Computed values

1. orthorhombic In4Al2N3As3 (space group Pmm2), biaxially strained by -3% in the (001) plane, cell otherwise fixed: DFT-PBEsol average DOS within approximately ±0.4 eV of the Fermi level 0.184 states/eV per atom, avg. in-plane stress (+ = tension) -6.991 GPa
2. CsMgBi (space group P4/nmm): DFT (LDA) formation energy -0.63 eV/atom